DFT results

At the PBEsol level, an atomically thin sheet of Ga2Te2ClI (both in-plane lattice constants changed by +0.75%) (remark: doubtful) shows an E_vac − E_VBM of 6.10 eV.
At the HSE06 level, an atomically thin sheet of WSeTe (remark: doubtful) shows an E_vac − E_VBM of 5.66 eV.